Formula, Case, Functional, Mean in-plane stiffness (2D Young's modulus) [N/m]
BN, nanosheet, PBEsol, 276.9